According to r2SCAN+rVV10, (Ca, Mo) co-doped monoclinic HfO2 (P21/c) with 3.12% Ca and 3.12% Mo on the cation sites (stress-free, one quasi-random Hf30CaMoO64 cell) (remark: not checked against measurements) has a computed band gap (counting any defect levels) of 1.9 eV.

At the r2SCAN+rVV10 level, the etch step (*O)3Si(CH3) + HCl(g) → (*O)2SiCl(CH3) + *OH (HCl breaking the Si-O back bond) on α-cristobalite SiO2(101) with 4.9 Si-CH3 per nm² (1.63 nm² cell) (remark: not checked against measurements) shows an E_ads of the reactant (negative if bound) of -0.33 eV, a ΔE_rxn from isolated reactants to product of 0.63 eV and a reaction energy from separated reactants to product at the most favorable site found of 0.06 eV.

At the r2SCAN on r2SCAN+rVV10 geometries level, an F atom (in F5W; bonded to W; F-W 1.90 Å; one of 2 alike) of the adsorbed product of the step O-H* + WF6 → O-WF5* + HF on hydroxylated hexagonal La2O3(0001), with 10.0 OH per nm² (coverage 0.83 per nm²) (remark: one of several forms of this termination; the surface is metastable, as it has a lower form; the product may have lower forms) shows a net Bader charge of the fluorine atom in the ground state of -0.64 e and a full span of initial-state F 1s XPS shifts within the set of like atoms (highest − lowest) of 0.07 eV.

At the rev-vdW-DF2//r2SCAN+rVV10 level, a neutral Si atom on Ga's site in clean GaAs(001)-c(4×4)β, strained by +3.0% in its plane (1.35 nm² cell) (remark: r2SCAN+rVV10 missed its lab check) shows an E_seg from atomic layer 9 to atomic layer 3 (negative if favourable) of -0.53 eV, an E_seg (atomic layer 9 → 5, negative = favorable) of -0.11 eV and a ΔE(9→7) for segregation between atomic layers (negative if favourable) of 0.00 eV.

According to rev-vdW-DF2, the transition state for diffusion of F into the Ru/Si-terminated CsCl-type RuSi(110) surface (the most weakly bound atom of an adsorbed layer of 9.6 F atoms/nm² (7 per cell), with the others left on the surface, between its most stable site on the surface and that up to 2.15 Å deep) (remark: the saddle leads to a state with a displaced host atom) has a maximum displacement of a substrate atom due to all F atoms in the supercell of 1.37 Å and a total host strain energy E_strain from all F atoms in the cell of 8.04 eV.

According to PBEsol ΔSCF on r2SCAN+rVV10 geometries, an N atom (bonded to 2 C and Hf, and to Mg of the surface; one of 3 alike) of intact adsorbed Hf(NEtMe)4 on clean MgO(100) (coverage 0.71 per nm²) (remark: not checked against measurements) has a XPS chemical shift of N 1s referenced to N bonded to 2 C and one Hf in TEMAHf vapor of -0.47 eV.

At the PBEsol on HSE06 geometries level, the Sn-Nb pair (Sn_Hf–Nb_Hf) in monoclinic HfO2 in P21/c (charge -2, spin 1/2, about C1 symmetry, nucleus: Sn with 3 O at 2.15 to 2.25 Å, part of the defect, 3.22 Å from the atom with the most spin) shows a N↑ − N↓ in the atom's Voronoi cell of -0.004 electrons.

According to r2SCAN on HSE06 geometries, the Cu-Ga pair (Cu_i–Ga_Al) in alpha-Al2O3 (charge +2, spin 1/2, about C1 symmetry, nucleus: Cu with 6 O at 1.90 to 2.04 Å and 2 Al at 2.24 to 2.25 Å, part of the defect and with the most spin) (remark: not checked against measurements) has a ⁶³Cu quadrupole coupling constant C_Q of -110 MHz.